Calculated properties

At the HISS + one-dimensional multiphonon theory with HSE06 coupling level, the arsenic self-interstitial (As_i) in ZB GaAs (total magnetization (μB): 0 for q = +1, 1 for q = 0, metastable minimum for q = 0) (remark: one vibration describes it poorly; other routes probably dominate; such values missed their lab check badly, and real capture can be far faster) shows a direct multiphonon capture cross-section at 300 K (electron capture at charge +1) of 3.1e-15 cm².
According to HSE06 + one-dimensional multiphonon theory, the carbon-tellurium pair (C_Si–Te_Si) in diamond cubic Si (N↑ − N↓ equivalent to 1 μB at q = +1 and 0 μB at q = 0) (remark: other routes probably dominate; such values missed their lab check badly, and real capture can be far faster) has a direct multiphonon capture cross-section at 300 K (hole capture at charge 0) of 9.2e-18 cm², a direct multiphonon capture cross-section at 150 K (hole capture at charge 0) of 2.9e-18 cm², a direct multiphonon capture cross-section at 450 K (hole capture at charge 0) of 2.8e-17 cm², a direct multiphonon capture coefficient at 300 K (hole capture at charge 0) of 1.4e-10 cm³/s and an activation energy of the capture cross-section near 300 K (hole capture at charge 0) of 0.06 eV.
At the r2SCAN + one-dimensional multiphonon theory with HSE06 coupling level, cobalt substituting for silicon (Co_Si) in 3C-SiC [F-43m, cubic] (N↑ − N↓ equivalent to 4 μB at q = -1 and 3 μB at q = -2) (remark: the spin is unsure; other routes probably dominate; such values missed their lab check badly, and real capture can be far faster) shows a direct multiphonon capture cross-section at 300 K (electron capture at charge -1) of 8.3e-24 cm².
At the HSE06 + one-dimensional multiphonon theory level, the yttrium-hydrogen pair (Y_Hf–H_i) in monoclinic HfO2 (total magnetization (μB): 1 for q = -1, 0 for q = -2, metastable minimum for q = -1) (remark: one charge is never the lowest (negative U); the pair isn't bound at some charges; depends on where the coupling is taken; such values missed their lab check badly, and real capture can be far faster) shows a direct multiphonon capture cross-section at 300 K (electron capture at charge -1) of 3.5e-18 cm², a direct multiphonon capture cross-section at 150 K (electron capture at charge -1) of 3.2e-19 cm², a direct multiphonon capture cross-section at 450 K (electron capture at charge -1) of 1.3e-17 cm², a direct multiphonon capture coefficient at 300 K (electron capture at charge -1) of 3.3e-11 cm³/s and an activation energy of the capture cross-section near 300 K (electron capture at charge -1) of 0.09 eV.